Calculations on the reaction O-SiH(NMe2)(OH)* + H2O → O-SiH(OH)2* + HNMe2 (co-reactant's ligand exchange; following O-H* + SiH(NMe2)3 → O-SiH(NMe2)2* + HNMe2 and then O-SiH(NMe2)2* + H2O → O-SiH(NMe2)(OH)* + HNMe2; the grafted Si is bonded to one O of the surface) on (101)-oriented alpha-cristobalite SiO2 with a silanol number of 4.9 OH/nm2 (all single silanols) (1.63 nm² cell) with transition-state theory on HSE06-D3(BJ)//r2SCAN+rVV10 with a CCSD(T) cluster correction (remark: r2SCAN+rVV10 missed its lab check on barriers; a higher saddle may lie on the way) yield a log10 k for the surface reaction of the adsorbed reactant (k in s⁻¹, 300 °C) of 4.0 and a log10 k for the surface reaction of the adsorbed reactant (k in s⁻¹, 400 °C) of 5.2.
With transition-state theory on HSE06-D3(BJ)//r2SCAN+rVV10, we obtain for the reaction SnH2* → SnH* + H* (decomposition of an adsorbed fragment; the group's H moves to a surface Si atom that is two bonds from its site) bridging the two atoms of one dimer (Si and Si) on otherwise clean Si0.5Ge0.5(001)-2×1, strained to the lattice of Si (−2.0%) (2.36 nm² cell) (remark: r2SCAN+rVV10 missed its lab check on barriers; may be too high, as neighbouring dimers tilt alike at a saddle; may include a dimer's change of tilt; one random arrangement of the alloy) a common logarithm of the reaction rate constant over the barrier (s⁻¹) at T = 400 °C of 9.0, a common logarithm of the reaction rate constant over the barrier (s⁻¹) at T = 600 °C of 9.9, a common logarithm of the reaction rate constant over the barrier (s⁻¹) at T = 800 °C of 10.4 and a common logarithm of the reaction rate constant over the barrier (s⁻¹) at T = 1000 °C of 10.8.
With transition-state theory on ωB97M-V//r2SCAN+rVV10 with a CCSD(T) cluster correction, we obtain for the etch step (*Ge)3GeBr + H2O(g) + H2O(g) → (*Ge)3Ge(OH) + HBr(g) + H2O(g) (H2O replacing Br, with a second H2O as the proton's relay) on Br-terminated Ge(111) with one Br per top-layer Ge atom (1.25 nm² cell) (remark: r2SCAN+rVV10 missed its lab check on barriers; a higher saddle may lie on the way) a log10 k (k in s⁻¹) at 25 °C, starting from the adsorbed state of -16.2, a log10 k (k in s⁻¹) at 250 °C, starting from the adsorbed state of -5.8 and a log10 k (k in s⁻¹) at 600 °C, starting from the adsorbed state of -0.4.
Calculations on the etch step (*N)2(*NH)Ti(NH2) + HCl(g) → (*N)2(*NH)TiCl + NH3(g) (HCl replacing NH2; Ti in place of the reacting Si atom) on β-Si3N4(0001) with a mixed termination of 6.0 NH2 nm⁻² and 6.0 NH nm⁻² (1.50 nm² cell) with transition-state theory on HSE06-D3(BJ)//r2SCAN+rVV10 with a ωB97M-V cluster correction (remark: r2SCAN+rVV10 missed its lab check on barriers; a higher saddle may lie on the way; the saddle covers only a later part of the step) yield a log10 rate constant for passage from the start of the path through the transition state (s⁻¹, T = 25 °C) of 11.3 and a log10 rate constant for passage from the start of the path through the transition state (s⁻¹, T = 250 °C) of 12.1.